With DFT (r2SCAN), we obtain for tetragonal Ir4PdAl5 (space group P4/mmm) a nearest neighbours (Ir–Al) of 2.58 Å and a nearest neighbours (Pd–Al) of 2.66 Å.
Calculations on monoclinic Ca6PN2Br3 (space group C2/m) with DFT (r2SCAN) yield an energy above hull of 31 meV/atom, a cohesive energy of 4.12 eV/atom and a density of 3.31 g/cm³.
Calculations on ZnScCrO4 (space group Imma) with r2SCAN+U yield a calculated least direct gap of 3.27 eV.
Calculations on FrLi5(BO3)2 (space group C2/c) with r2SCAN shifted to the HSE06 gap yield a refractive index at 589 nm (at 18° from c) of 1.61, a refractive index at 589 nm (along b) of 1.63 and a refractive index at 589 nm (at 62° from a) of 1.64.
Calculations on monoclinic ordered K0.5Li1.5NpS3 (space group C2/m) with DFT (r2SCAN) yield a hole mass (along b) of 0.84 m_e and a hole mass (along a) of 4.5 m_e.
With DFT (r2SCAN), we obtain for La3Co3Ag (space group P63/m) a quadrupole coupling size (Co) of 16.1 MHz, a highest NQR line (Co) of 3.16 MHz, a field gradient Vzz (Ag) of -1.27 ×10²¹ V/m² and a field gradient's asymmetry (Ag) of 0.31.
With DFT (r2SCAN), we obtain for monoclinic Y6CTe3S2 (space group C2/m) an elastic constant (C44) of 60.0 GPa, an elastic constant (C55) of 60.9 GPa, an elastic constant (C66) of 53.5 GPa, an elastic constant (C15) of -18.5 GPa, an elastic constant (C25) of 18.3 GPa and an elastic constant (C35) of 1.3 GPa.
With DFT (r2SCAN), we obtain for orthorhombic La4Sn (space group Imma) a reflectance (450 nm) of 57 %, a reflectance (550 nm) of 61 %, a reflectance (633 nm) of 63 % and a reflectance (650 nm) of 63 %.
With DFT (r2SCAN), we obtain for orthorhombic Ca6Au5 (space group Immm) a reflectance (450 nm) of 34 %, a reflectance (550 nm) of 66 %, a reflectance (633 nm) of 82 % and a reflectance (650 nm) of 82 %.
With DFT (r2SCAN), we obtain for LaNiGaN (space group P4/nmm) a field gradient Vzz (La) of 1.58 ×10²¹ V/m², a field gradient's asymmetry (La) of 0.00, a quadrupole coupling size (La) of 7.86 MHz, a highest NQR line (La) of 1.68 MHz, a field gradient Vzz (Ni) of -0.35 ×10²¹ V/m² and a field gradient's asymmetry (Ni) of 0.00.
Calculations on orthorhombic CsAuPuSe3 (space group Cmcm) with r2SCAN+rVV10 yield an electron density of states mass of 7.6 m_e, an effective density of conduction states at 300 K of 5.2e+20 per cm³, a distance to the next conduction band of its spin of 0.00 eV, a hole mass of 1.9 m_e, a hole density of states mass of 3.0 m_e and an effective density of valence states at 300 K of 1.3e+20 per cm³.
Calculations on tetragonal Rb2MgBr4 (space group I4/mmm) with r2SCAN+rVV10 yield a field gradient Vzz (Rb) of -0.94 ×10²¹ V/m², a field gradient's asymmetry (Rb) of 0.00, a quadrupole coupling size (Rb) of 3.03 MHz, a highest NQR line (Rb) of 1.52 MHz, a field gradient Vzz (Mg) of -0.41 ×10²¹ V/m² and a field gradient's asymmetry (Mg) of 0.00.
Calculations on orthorhombic Gd2SiO4Te (space group Pbcm) with DFT (r2SCAN) yield a calculated least direct gap of 1.73 eV and a calculated band gap with spin-orbit coupling of 1.49 eV.
With DFT (r2SCAN), we obtain for Y6P3TeS2 (space group C2/m) a colour CIELAB (L*) of 48, a colour CIELAB (a*) of -9, a colour CIELAB (b*) of -14 and a colour CIELAB (C*) of 17.
With r2SCAN + spin-orbit coupling, we obtain for monoclinic Cs5RbCl6 (space group C2/m) a valence spin splitting of 0.00 meV, a valence spin splitting coefficient α of 0.00 eV Å, a conduction spin splitting of 0.00 meV and a conduction spin splitting coefficient α of 0.00 eV Å.
Calculations on K2C3O3N3H (space group Cmcm) with DFT (r2SCAN) yield an elastic constant (C11) of 83.8 GPa, an elastic constant (C12) of 24.7 GPa, an elastic constant (C13) of 13.9 GPa, an elastic constant (C22) of 137 GPa, an elastic constant (C23) of 7.5 GPa and an elastic constant (C33) of 39.3 GPa.